Computed values

orthorhombic Co2 Ni1 Ti6 W3 in Cmmm by BLYP (remark: doubtful: it includes the strain energy of another functional's geometry) → formation energy -0.22 eV per atom
RbCaVI6 in P312 by PBEsol → formation energy -1.23 eV per atom
trigonal Ca2 F2 S1 in P3̄m1 by PET-MAD-S 1.6 (machine-learned potential) → formation energy -3.54 eV per atom
monoclinic Hf1 Se2 Ta1 Te4 Zr1 in Cm by rVV10 → formation energy -0.76 eV per atom
CrAg3Se4 in P-43m by BEEF-vdW → formation energy -0.14 eV per atom
monoclinic Hg1 Mg1 S1 Se3 Zn2 in Cm by r2SCAN → formation energy -0.86 eV per atom
cubic Ag1 Sc1 Zn2 in Fm3̄m by r2SCAN → formation energy -0.29 eV per atom
PdSnSe4 in C2/m by r²SCAN+D3(BJ) → formation energy -0.38 eV per atom
Magnéli phase Ti₅O₉ by HSE06 (remark: doubtful: it includes the strain energy of another functional's geometry) → formation energy -3.15 eV per atom; vs observed: formation enthalpy -4319.5 kJ/mol (298 K)
rhombohedral Bi3 La1 O12 Pb2 Sn2 in R3 by WC (remark: doubtful: it includes the strain energy of another functional's geometry) → formation energy -1.58 eV per atom
Co3IrPt4Si4 in I-42m by r2SCAN → formation energy -0.48 eV per atom
tetragonal Ni1 Si2 Y1 Zn1 in I4̄m2 by r2SCAN → formation energy -0.69 eV per atom
InGaSTe in R3m, sheet, 1 layer by TM (remark: doubtful: it includes the strain energy of another functional's geometry) → formation energy -0.39 eV per atom
Sr3SSe2 in Immm by rSCAN (remark: doubtful: it includes the strain energy of another functional's geometry) → formation energy -2.38 eV per atom
orthorhombic S4 Sn1 Zr1 in Imma by optB88-vdW → formation energy -1.16 eV per atom
ZrFeNiSi2 in I-4m2 by MACE-MPA-0 (machine-learned potential) → formation energy -0.74 eV per atom